DFT results

Within r²SCAN, Heusler GeLiNi2 is found to have a density ρ of 7.38 g cm⁻³, a signed distance to the hull of all other phases (positive above) of 6 meV per atom, a cohesive energy per atom of 4.01 eV/atom and a N(EF) of 0.59 per eV per atom.

S4Sn3Zn (space group R3m) was studied in r2SCAN+rVV10, where its density ρ equals 4.45 g cm⁻³ and its cohesive energy per atom equals 3.53 eV/atom.

Within r²SCAN, EuGeLi2O4 (space group I-42m) is found to have a density ρ of 5.39 g cm⁻³ and a cohesive energy per atom of 4.98 eV/atom.

Within DD-RSH-CAM with spin-orbit coupling, As3Ca2CuZn2 (space group P6_3/mmc) is found to have a calculated DD-RSH-CAM direct–fundamental gap difference Eg,dir − Eg of 0.02 eV.

Within r²SCAN, Zr6Ni16Ge7 (space group Fm-3m) is found to have a density ρ of 8.56 g cm⁻³, a signed distance to the hull of all other phases (positive above) of -29 meV per atom, a cohesive energy per atom of 5.28 eV/atom and a N(EF) of 0.58 per eV per atom.

Within PBE, BLaN2 (space group Cmce) is found to have a net magnetic moment μ of 0.0 μ_B/atom.

CsNa2Cu2Cl7 (space group P2/c) was studied in r2SCAN+rVV10, where its max. atomic moment equals 0.52 μB and its μ_0M_s equals 0.00 T.

GdCr4O12 (space group R3) was studied in r2SCAN+U, where its heat of formation equals -2.1 eV/atom.